Simulation summary

Calculations on silicon nitride (space group P31c, #159) (α-Si<sub>3</sub>N<sub>4</sub>-type, tension along [10-10] under uniaxial stress) with r²SCAN yield a distance between the Si-N neighbours that the load stretches most (at 12.5% tensile strain) of 1.891 Å, a distance between the Si-N neighbours that the load stretches most (at 15% tensile strain) of 1.952 Å, a distance between the Si-N neighbours that the load stretches most (at 17.5% tensile strain) of 2.073 Å and a distance between the Si-N neighbours that the load stretches most (at 18.8% tensile strain) of 2.193 Å.